Within r2SCAN+rVV10, the band of the O-H stretch of weakly hydrogen-bonded OH bonded to Si (the lower in wavenumber of 2 such; one mode per cell) at the reacting site before the step O-HfI3* + H2O → O-HfI2(OH)* + HI (earlier: HfI4 binds at O-H and loses I as HI) on Q³ α-cristobalite SiO2(101) surface (4.9 SiOH nm⁻²) (computational cell 1.6 nm² in area) (remark: not checked against measurements) is found to have an integrated IR absorption intensity per cell, polarised along the surface normal of 120 km/mol.